Simulation summary

ScCo2Ga2 (space group I4/mmm), on the lattice of YCo2Ga2 by DFT-PBEsol → density of states within about 0.2 eV of the Fermi energy 0.693 states/eV per atom
C40 titanium disilicide (space group P6_222), under uniaxial strain of +1% in the [1-100] direction by hybrid DFT (HSE06) → density of states within about 0.2 eV of the Fermi energy 0.309 states/eV per atom, strain energy per atom 1.370 meV per atom, uniaxial stress (+ tensile, − compressive) 3.197 GPa
lanthanum indium oxide (La4In2O) (space group I4/mmm) by DFT (r2SCAN) → density of states within about 0.2 eV of the Fermi energy 0.592 states/eV per atom, polycrystalline shear modulus in the Voigt-Reuss-Hill approximation 26.04 GPa, VRH-averaged elastic modulus E 67.65 GPa, c11 108.8 GPa, c12 38.30 GPa, c13 36.21 GPa
D019 SnTi3, under uniaxial strain of +1.5% in the [0001] direction by v2-sregTM (remark: doubtful: the average over energy may be far from the value at the Fermi level itself, and can even change the other way) → density of states within about 0.2 eV of the Fermi energy 1.106 states/eV per atom
La4Te3 (space group R-3m) by DFT (r2SCAN) → density of states within about 0.2 eV of the Fermi energy 0.934 states/eV per atom
Mn4SiC2As (space group P-6m2) by DFT-PBEsol (remark: not the ground state) → density of states within about 0.2 eV of the Fermi energy 0.651 states/eV per atom, near-E_F spin polarization -11.80 %, largest single-site spin moment (m_max) 1.781 Bohr magnetons, magnetocrystalline anisotropy energy (positive for an easy axis) -0.006 meV per atom, magneto-crystalline anisotropy energy (MAE) per volume (positive values favour an easy axis) -0.094 MJ/m³, orbital magnetic moment of the most magnetic element 0.002 Bohr magnetons
intermetallic Pt5Ni3 (space group R-3m) by DFT (r2SCAN) (remark: doubtful) → density of states within about 0.2 eV of the Fermi energy 0.741 states/eV per atom
intermetallic Mo3PtNi2 (space group Cmmm) by SCAN → density of states within about 0.2 eV of the Fermi energy 0.853 states/eV per atom